DFT results

formula; symmetry; system; method; remark; result
β-silicon nitride; -; Si(N)-v(N), at N sites with 3 Si neighbors (average 1.73 Å) and 3 Si neighbors (average 1.74 Å), spin moment 1 μB in the +1 charge state and 0 μB in the 0 charge state, with the 0 charge state in a metastable structure; DD-r2SCAN; such values missed their lab check; "relaxation energy (charge +1, from the geometry of charge 0) 0.98 eV; Huang Rhys factor (charge +1, from the geometry of charge 0) 17; effective phonon energy (charge +1, along the +1/0 configuration coordinate) 50 meV; relaxation energy (charge 0, from the geometry of charge +1) 1.01 eV; Huang Rhys factor (charge 0, from the geometry of charge +1) 17; effective phonon energy (charge 0, along the +1/0 configuration coordinate) 54 meV"
a-Ga-Zn-O (cation ratio Ga:Zn = 5:1); -; "O atom (bonded to 2 Ga and 1 Zn; 3.93 Å from the defect) at interstitial H (charge -1; as H on metal; nearest metals Ga at 1.7 Å, Ga at 2.0 Å, Ga at 2.2 Å, Ga at 2.7 Å and Ga at 2.9 Å)"; DFT (r2SCAN); "such values missed their lab check; a learned potential made the glass; usually not the lowest form at this charge"; "quadrupole coupling C_Q of ¹⁷O 4.79 MHz; field-gradient asymmetry η 0.33"
BN; F-43m; Sn on B's site, charge +1, no free-carrier scattering, 1e20 defects/cm³; HSE06 (partly with r2SCAN force constants) + T-matrix and Boltzmann transport; "the same calculation in r2SCAN missed its lab check on dopants that give free carriers; the defect's scattering is probably a little low; from a small supercell, whose images affect the defect strongly"; "mean phonon-defect scattering rate (3 THz) 3.6 ns⁻¹; mean phonon-defect scattering rate (4 THz) 27 ns⁻¹; mean phonon-defect scattering rate (6 THz) 780 ns⁻¹; mean phonon-defect scattering rate (8 THz) 99 ns⁻¹; mean phonon-defect scattering rate (12 THz) 72 ns⁻¹; mean phonon-defect scattering rate (16 THz) 100 ns⁻¹"
monoclinic HfO2; P21/c; Mn on Hf's site, charge +1, spin 2, about C1 symmetry, nucleus: O with 1 Mn at 1.93 Å and 2 Hf at 2.14 to 2.24 Å, 1.93 Å from the atom with the most spin; r2SCAN on HSE06 geometries; "the ground state is unsure; in a test radical the isotropic part was over 25% off the all-electron value"; "isotropic ¹⁷O hyperfine coupling a -3.27 MHz; axial ¹⁷O hyperfine coupling b (A∥ = a + 2b) 4.07 MHz"
180° (010) wall between ferroelectric domains of Pca21 orthorhombic Zr₀.₉₂₉Si₀.₀₇₁O₂; -; opposite tetragonal pattern on the two sides, polar layers in registry, local Pbca structure, one random alloy configuration, 168-site supercell; r2SCAN+rVV10; -; "lattice constant a (of a single domain) 5.295 Å; lattice constant b (of a single domain) 5.042 Å; lattice constant c (of a single domain) 5.053 Å"
breakdown of CH₂C already adsorbed on tungsten (110) into CH₂* and adsorbed C; -; -; rev-vdW-DF2; -; "C-C distance in the transition state (breaking bond) 2.00 Å; magnitude of the transition state's imaginary frequency (rigid slab) 471 cm-1; net Bader charge on the adsorbate in the transition state -1.53 e; zero-point correction to the forward barrier -0.08 eV"
HfCp2Me2 adsorbed on Si(100)-(2×1), with one OH and one H on each dimer, and every OH on the same side of the row; -; not dissociated, surface concentration 0.85E14 cm-2; r2SCAN+rVV10; -; "shortest nonbonded distance from adsorbate C to surface H 2.33 Å; largest change in Hf-C bond length on adsorption 0.029 Å"
titanium monosilicide; Pnma, No. 62; F bound to the Si vacancy, Si vacancy creation plus F insertion beside 3 Ti, chemical potentials set by F₂ gas and pure silicon; RPBE on rescaled r2SCAN geometries; not checked against measurements; "solution energy (without zero-point energy) -0.85 eV; solution energy (with zero-point energy from r2SCAN) -0.83 eV"